{"compound": "monoclinic CrP3O9", "space_group": "P21/c, No. 14", "method": "DFT-HSE06", "magnitude of the largest Cr magnetic moment within atomic spheres [μ_B]": 2.45}
{"compound": "tetragonal WRb2OCl5", "space_group": "I4mm, No. 107", "method": "DFT-HSE06", "magnitude of the largest W magnetic moment within atomic spheres [μ_B]": 0.32}
{"compound": "tetragonal FeSr2SbO6", "space_group": "I4/m, No. 87", "method": "DFT-HSE06", "magnitude of the largest Fe magnetic moment within atomic spheres [μ_B]": 4.05}
{"compound": "CuZrF6", "space_group": "P-1", "method": "DFT-HSE06", "magnitude of the largest Cu magnetic moment within atomic spheres [μ_B]": 0.85}
{"compound": "orthorhombic cesium gallium titanium sulfide Cs2GaTiS4", "space_group": "Fddd, No. 70", "method": "DFT-HSE06", "magnitude of the largest Ti magnetic moment within atomic spheres [μ_B]": 0.74}
{"compound": "triclinic titanium oxide Ti11O14", "space_group": "P-1, No. 2", "method": "DFT-HSE06", "magnitude of the largest Ti magnetic moment within atomic spheres [μ_B]": 0.85}
{"compound": "huntite-type ErFe3B4O12", "space_group": "R32, No. 155", "method": "DFT-HSE06", "remark": "4f moments left out", "magnitude of the largest Fe magnetic moment within atomic spheres [μ_B]": 4.08}
{"compound": "tetragonal silver nickel fluoride Ag2NiF6", "space_group": "P42/mnm, No. 136", "method": "DFT-HSE06", "magnitude of the largest Ni magnetic moment within atomic spheres [μ_B]": 1.69, "magnitude of the largest Ag magnetic moment within atomic spheres [μ_B]": 0.62}
{"compound": "orthorhombic cerium ruthenium hydride CeRuH5", "space_group": "Immm, No. 71", "method": "DFT-HSE06", "magnitude of the largest Ce magnetic moment within atomic spheres [μ_B]": 0.95}
{"compound": "Mn2OF3", "space_group": "C2/m", "method": "DFT-HSE06", "magnitude of the largest Mn magnetic moment within atomic spheres [μ_B]": 4.18}
{"compound": "MgMnGeO4", "space_group": "Pnma", "method": "DFT-HSE06", "magnitude of the largest Mn magnetic moment within atomic spheres [μ_B]": 4.25}
{"compound": "rhombohedral cesium cobalt indium chloride CsCo2InCl8", "space_group": "R-3, No. 148", "method": "DFT-HSE06", "magnitude of the largest Co magnetic moment within atomic spheres [μ_B]": 2.57}
{"compound": "Ca3Co(SeO3)4", "space_group": "I41/a", "method": "DFT-HSE06", "magnitude of the largest Co magnetic moment within atomic spheres [μ_B]": 2.52}
{"compound": "tetragonal cobalt protactinium molybdenum oxide CoPa2MoO8", "space_group": "I-4, No. 82", "method": "DFT-HSE06", "magnitude of the largest Co magnetic moment within atomic spheres [μ_B]": 2.61, "magnitude of the largest Mo magnetic moment within atomic spheres [μ_B]": 1.06}
{"compound": "CaAlOsO6", "space_group": "P-31c", "method": "DFT-HSE06", "magnitude of the largest Os magnetic moment within atomic spheres [μ_B]": 0.44}
{"compound": "monoclinic rubidium copper manganese bromide RbCuMnBr6", "space_group": "C2, No. 5", "method": "DFT-HSE06", "magnitude of the largest Mn magnetic moment within atomic spheres [μ_B]": 4.00, "magnitude of the largest Cu magnetic moment within atomic spheres [μ_B]": 0.57}